DFT results

ordered AlP0.75As0.25 (space group Pm), neutral V_As (site 1 of 2), cell size N_atoms = 32 by DFT (PBEsol) (remark: doubtful) → cell spin magnetic moment 1 Bohr magnetons
Sn2HgAu9 (space group C2) by PET-MAD-S 1.6 (machine-learned potential) → volume 18.9 Å^3/atom
AlNb4Te8 (space group F-43m), (001) face, thickness t = 11.2 Å by revPBE → work function φ 4.65 eV
WReS4 (space group Pm), ultrathin sheet, N = 2 layers by PBE+D3(BJ) → ⟨dNN⟩ 2.391 Å, thickness between the outermost atoms 9.337 Å, avg. interlayer spacing 6.047 Å
As2Te3 (diarsenic tritelluride), ultrathin sheet by DFT (r2SCAN) → cell length a 4.655 Å, length of lattice vector b 12.98 Å, thickness between the outermost atoms 3.191 Å
Sn4RuMg (space group I4/mcm), neutral Ru_Mg, vs. pure elements, 24 atoms/cell by DFT (r2SCAN) → formation energy 1.11 eV
zincblende Si0.5Ge0.5 (space group F-43m), (110) face, H-passivated thin film, t = 15.7 Å by PBE0@PBE → calculated VBM–CBM gap 2.06 eV [experiment: Si0.5Ge0.5 (alloy, amorphous): optical gap = 1.43 eV (film, hydrogenated a-Si,Ge:H, about 50 at.% Ge, magnetron sputtered, Tauc plot)]
Ni2MnGe2 (space group Cmcm), (001) face, thickness t = 9.9 Å by DFT (PBEsol) (remark: doubtful: it includes the strain energy of another functional's geometry) → surface energy 1.03 J/m2
6H-cadmium diiodide (space group P-3m1), ultrathin sheet, 1L nanosheet by vdW-DF → E_vac − E_VBM 6.58 eV
ordered Ge0.1Si0.9 (space group R3m), As_Si (site 4 of 9), substitution level 1/27 by PET-OMAD-S (machine-learned potential) → substitutional energy 0.46 eV
CoAl5, (001) film, about 13 Å thick ({111} on the underlying cubic axes), with In for the outermost Al by DFT (PBEsol) → ⟨dNN⟩ 2.535 Å, thickness between the outermost atoms 12.89 Å, substituent–host nearest-neighbor distance in the film 3.070 Å
L10 PtCo (space group P4/mmm), (110) face, thickness t = 3.8 Å by DFT (PBEsol) → D(E) averaged from about 0.2 eV below to about 0.2 eV above EF 1.549 states/eV per atom, spin polarisation near the Fermi level -74.43 %, maximum local spin moment 2.000 Bohr magnetons